* HP3-SiS₂, Re_Si defect, 1-in-8 replacement: OFR2 onset of strong absorption (10 per μm) 2.614 eV, reflectance at 589 nm 22.35 %, refractive index at 589 nm 2.793, extinction coefficient at 589 nm 0.015, refractive index at 193 nm 2.309, extinction coefficient at 193 nm 1.811
* β-RuP4 (P-1): HSE06 onset of strong absorption (10 per μm) 2.486 eV, reflectance at 589 nm 38.61 %, refractive index at 589 nm 4.282, extinction coefficient at 589 nm 0.015, refractive index at 193 nm 2.525, extinction coefficient at 193 nm 3.014
* InSb₂O₄Cl (P4/mmm): rMS-RPBEl onset of strong absorption (10 per μm) 3.395 eV, reflectance at 589 nm 19.71 %, refractive index at 589 nm 2.593, extinction coefficient at 589 nm 0.087, refractive index at 193 nm 1.924, extinction coefficient at 193 nm 1.805
* MgGa₂SnN₄ (Pmm2): TASK onset of strong absorption (10 per μm) 3.508 eV, reflectance at 589 nm 16.94 %, refractive index at 589 nm 2.395, extinction coefficient at 589 nm 0.088, refractive index at 193 nm 2.494, extinction coefficient at 193 nm 0.883
* HfO2 (Pbcn): r2SCAN onset of strong absorption (10 per μm) 5.949 eV, reflectance at 589 nm 12.74 %, refractive index at 589 nm 2.110, extinction coefficient at 589 nm 0.000, refractive index at 193 nm 3.260, extinction coefficient at 193 nm 0.818; vs expt.: HfO2 (phase not stated): refractive index 2.122 (at 589 nm)
* Mg₄Te₃SO₁₆ (P4̄3m): HSE06 onset of strong absorption (10 per μm) 5.904 eV, reflectance at 589 nm 2.903 %, refractive index at 589 nm 1.411, extinction coefficient at 589 nm 0.000, refractive index at 193 nm 1.612, extinction coefficient at 193 nm 0.411
* Ba₄Sr₄CuAg₃Sb₄ (P4̄3m): PBEsol onset of strong absorption (10 per μm) 0.491 eV, reflectance at 589 nm 41.83 %, refractive index at 589 nm 3.386, extinction coefficient at 589 nm 2.012, refractive index at 193 nm 0.916, extinction coefficient at 193 nm 1.611
* Cu₃AgTiTe₄ (I222): PBEsol onset of strong absorption (10 per μm) 1.311 eV, reflectance at 589 nm 46.25 %, refractive index at 589 nm 3.468, extinction coefficient at 589 nm 2.418, refractive index at 193 nm 1.787, extinction coefficient at 193 nm 1.952
* Cd2Hg2Mg5ZnSe10 (Pm): HSE06 onset of strong absorption (10 per μm) 3.181 eV, reflectance at 589 nm 22.32 %, refractive index at 589 nm 2.763, refractive index at 193 nm 2.555, extinction coefficient at 193 nm 1.879
* KTl₂AgH₄ (Imm2): EV93 onset of strong absorption (10 per μm) 2.471 eV, reflectance at 589 nm 26.93 %, refractive index at 589 nm 3.143, extinction coefficient at 589 nm 0.206, refractive index at 193 nm 1.272, extinction coefficient at 193 nm 1.225
* ordered Ge₁.₅Si₁.₅N₄ (P6̄): r2SCAN onset of strong absorption (10 per μm) 5.331 eV, reflectance at 589 nm 12.88 %, refractive index at 589 nm 2.119, extinction coefficient at 589 nm 0.000, refractive index at 193 nm 2.654, extinction coefficient at 193 nm 0.549
* Ga₆AsP₅ (R3): r2SCAN onset of strong absorption (10 per μm) 2.891 eV, reflectance at 589 nm 31.21 %, refractive index at 589 nm 3.531, extinction coefficient at 589 nm 0.030, refractive index at 193 nm 1.530, extinction coefficient at 193 nm 3.005
* Ag₃ScAl₂O₆ (C2/m): r²SCAN+rVV10 onset of strong absorption (10 per μm) 3.237 eV, reflectance at 589 nm 18.49 %, refractive index at 589 nm 2.509, extinction coefficient at 589 nm 0.002, refractive index at 193 nm 1.152, extinction coefficient at 193 nm 1.022
* CdAl₄Sb₂As₂Se (Pm): r2SCAN onset of strong absorption (10 per μm) 2.654 eV, reflectance at 589 nm 30.30 %, refractive index at 589 nm 3.445, extinction coefficient at 589 nm 0.118, refractive index at 193 nm 1.334, extinction coefficient at 193 nm 2.379
* arsenopyrite-type RhP₂ (P2₁/c): GW (G0W0 from r²SCAN) onset of strong absorption (10 per μm) 1.734 eV, reflectance at 589 nm 44.95 %, refractive index at 589 nm 4.865, extinction coefficient at 589 nm 0.978, refractive index at 193 nm 1.847, extinction coefficient at 193 nm 2.493
* VSe₂H (R3m): HSE06+D3(BJ) onset of strong absorption (10 per μm) 2.396 eV, reflectance at 589 nm 40.61 %, refractive index at 589 nm 4.514, extinction coefficient at 589 nm 0.005, refractive index at 193 nm 0.983, extinction coefficient at 193 nm 2.363